crystal & space group & system & theory & remark & surface energy [J/m²] \\
\hline
TaPt & Cmcm & (110) surface, 5.4 Å film & MACE-MPA-0 (machine-learned potential) & - & 1.92 \\
(10$\bar{1}$0) Co$_{2}$Sc surface & P6$_{3}$/mmc & 4.1 Å film & r2SCAN meta-GGA & - & 1.82 \\
(10$\bar{1}$0) AlCuZr surface & P$\bar{6}$2m & 11.3 Å film & HSEsol & doubtful: it includes the strain energy of another functional's geometry & 2.34 \\
(110) IrSr$_{2}$ surface & Fm$\bar{3}$m & 12.6 Å film & rev-vdW-DF2 & doubtful: it includes the strain energy of another functional's geometry & 0.76 \\